Computed values

r2SCAN+rVV10 shifted to the HSE06 gap predicts that triclinic C₂₄H₂₀Cd₂Cl₂N₁₂O₂ in P1̄, No. 2 has a RI at 589 nm (vibration direction 53° from a) of 1.64, a RI at 589 nm (vibration direction 39° from a) of 1.99 and a RI at 589 nm (26° from the c axis) of 2.14.
r2SCAN+rVV10 predicts that trigonal Nb₃SeI₃Br₃Cl in P3m1, No. 156 has an electron density-of-states effective mass of 3.7 m0, an effective density of states in the conduction band at 300 K of 1.8e+20 per cm³, an E_CB2 − E_CB1 of 0.76 eV, an effective mass of a hole (m*h) of 7.8 m0, an effective hole mass for density of states calculations of 17 m0 and an effective DOS Nv (T = 300 K) of 1.8e+21 per cm³.
r2SCAN+U predicts that triclinic lithium barium plutonium oxide LiBa₃Pu₂O₉ in P1, No. 1 has a net magnetization of 0.00 μ_B/atom.
r2SCAN+U shifted to the HSE06 gap gives monoclinic CsCr(AsO₄)₂ in C2/m, No. 12 a calculated optical absorption onset relative to Eg of 0.20 eV, a threshold energy for direct absorption of 10 per micrometer of 1.51 eV, an optical absorption coefficient for vertical transitions at a wavelength of 589 nm of 20 per μm and a maximum theoretical PV efficiency for a 0.5-micrometer-thick absorber (direct absorption only) of 27.0 %.